zirconium(IV) sulfide, nanosheet by LDA => lattice constant a 3.598 Å, mean distance to the nearest neighbour 2.528 Å, height between the outermost atoms 2.880 Å, shortest distance from Zr to its first shell of neighbours 2.528 Å, longest distance from Zr to its first shell of neighbours 2.528 Å
GaAlP2 (P3m1) by GLLB-SC => hole mass (harmonic mean over directions) 0.388 m_e
ZrCr₄P₂ (P4₂/mnm, #136) by PBE => volume 12.9 Å³/atom
Mo₂SeTe₃ (P3m1, #156) by PBE0 (remark: doubtful: the step to a band edge, which was taken from another method's bands, may not hold here) => calculated smallest direct gap 1.927 eV
SnWO₅ (I4mm, #107), at 1.5 GPa by PBE => calculated smallest direct gap 2.226 eV
bismuth manganese trioxide (Pm3̄m, #221) by rev-vdW-DF2 => spin polarisation near the Fermi level -28.86 %, largest spin moment on one atom 3.377 μB, energy relative to the R3m structure 72.53 meV/atom; vs experimental value: BiMnO3 (monoclinic perovskite, C2): ordered moment 3.2 μB (for Mn, 20 K, neutron powder diffraction)
Ba₂ZrNbO₆ (P4/mmm, #123), -1.6% biaxial strain in the (100) plane by PBEsol => volume 13.7 Å³/atom
Ni4Ag5Sn3 (P3m1), at 6 GPa by PBEsol => lattice constant a 4.369 Å, lattice constant c 10.86 Å, density 10.46 g/cm³, mean distance to the nearest neighbour 2.589 Å, shortest distance from Ag to its first shell of neighbours 2.564 Å, longest distance from Ag to its first shell of neighbours 3.400 Å
Co₃NiCu₄ (C2, #5), -1% biaxial strain in the (100) plane by EAM (force field) => energy relative to the unstrained cell 2.355 meV/atom, mean in-plane stress, positive in tension -3.428 GPa
W₂MoO₉ (P4/mmm, #123), at 4 GPa by PBEsol => density of states within about 0.4 eV of the Fermi level 0.214 states/eV per atom
Li4AuCuSb2 (R3m) by PBEsol => shear modulus (Hill average) 28.47 GPa, Young's modulus (Hill average) 73.75 GPa, elastic constant C11 115.9 GPa, elastic constant C12 41.69 GPa, elastic constant C13 22.18 GPa, elastic constant C33 137.0 GPa
Cu₃NF₃ (Pm3̄m, #221) by PBE => density of states within about 0.2 eV of the Fermi level 0.669 states/eV per atom